DFT results

compound, space group, system, method, remark, result
HfN, Fm3̄m, Mn-on-Hf substitution, RPBE on r2SCAN geometries, not checked against measurements, solution energy of Mn relative to bulk Mn and bulk Hf 2.30 eV
NV, P6̄m2, "Cu-on-N substitution, rich limits from the elemental reference phases or the onset of spontaneous vacancy formation, neglecting secondary compound phases", PBEsol on r2SCAN geometries, not checked against measurements, heat of solution of bulk copper at the V-rich limit 6.11 eV; heat of solution of bulk copper at the N-rich limit 8.86 eV
Si₂W, I4/mmm, Pt-on-Si substitution, RPBE on r2SCAN geometries, not checked against measurements; may not be converged with the cell's size, solution energy of Pt relative to bulk Pt and bulk Si 1.68 eV
single Sb atom inserted into an organosilicate glass network (SiCOH) with a 2:3 ratio of methyl groups to Si atoms, -, "charge q = +2, EF − E_VBM = Eg/2, mean of the per-cell minimum-energy sites", r2SCAN meta-GGA, not checked against measurements; the glass is a bond-switching model, solution energy referenced to bulk Sb 5.64 eV; solution energy referenced to the isolated Sb atom 3.10 eV